DFT (r2SCAN) gives S2Sr (space group No. 140) an energy of formation of -1.64 eV per atom.

DFT (LDA) gives ordered PdGe0.5Si0.5 (space group No. 26) an energy of formation of -0.56 eV per atom.

PET-OMat-S (machine-learned potential) predicts that Ba4CaTe5 (space group I4/mmm) has an energy of formation of -1.73 eV per atom.

hybrid DFT (HSE06) predicts that K2InI5 (space group C2) has an energy of formation of -1.20 eV per atom.

DFT-PBEsol gives KLiMg2As2 (space group P4mm) an energy of formation of -0.61 eV per atom.

DFT (r2SCAN) gives ordered BaS0.2Se0.8 (space group No. 71) an energy of formation of -2.39 eV per atom.

DFT-PBEsol gives CuTi3 (space group No. 223) an energy of formation of -0.08 eV per atom.

SevenNet-l3i5+D3(BJ) (machine-learned potential) gives BiGaO2S (space group No. 99) an energy of formation of -1.31 eV per atom.

SevenNet-0+D3(BJ) (machine-learned potential) predicts that ordered Ag2SnSe1.5S0.5Te (space group No. 1) has an energy of formation of -0.16 eV per atom.

DFT-PBEsol gives GeLa2Ni2P (space group No. 187) an energy of formation of -0.96 eV per atom.

DFT (r2SCAN) predicts that Li2Ba2ZrSe5 (space group C2/m) has an energy of formation of -1.88 eV per atom.

WC gives SrLaCu4Si4 (space group Cmmm) (remark: doubtful: it includes the strain energy of another functional's geometry) an energy of formation of -0.51 eV per atom.

DFT (r2SCAN) predicts that CsAlC2S6 (space group R-3) has an energy of formation of -0.37 eV per atom.

r2SCAN-L gives Cr2MoRh9 (space group No. 164) (remark: doubtful: it includes the strain energy of another functional's geometry) an energy of formation of -0.14 eV per atom.

MACE-MPA-0 (machine-learned potential) predicts that HfPt8Ta3 (space group No. 71) has an energy of formation of -0.84 eV per atom.

rSCAN gives ordered SrAgSi0.5Ge0.5 (space group No. 99) (remark: doubtful: it includes the strain energy of another functional's geometry) an energy of formation of -0.34 eV per atom.

vdW-DF-cx predicts that Ca2Hf3O8 (space group No. 12) (remark: doubtful: it includes the strain energy of another functional's geometry) has an energy of formation of -3.57 eV per atom.

MACE-MPA-0 (machine-learned potential) gives AlNi5 (space group No. 65) an energy of formation of -0.27 eV per atom.

DFT (r2SCAN) gives Ga2SbSe (space group No. 123) an energy of formation of -0.20 eV per atom.

TM gives Br3Cl2Cs2OTa (space group No. 42) an energy of formation of -1.91 eV per atom.

DFT (LDA) predicts that CdGeNa2S3Se (space group No. 8) (remark: doubtful: it includes the strain energy of another functional's geometry) has an energy of formation of -0.80 eV per atom.

DFT (r2SCAN) predicts that Au2Ga2La (space group No. 139) has an energy of formation of -0.73 eV per atom.

hybrid DFT (HSE06) gives CuNiP (space group No. 216) (remark: doubtful: it includes the strain energy of another functional's geometry) an energy of formation of -0.21 eV per atom.

optB88-vdW predicts that Ba2HfOS3 (space group Immm) has an energy of formation of -2.67 eV per atom.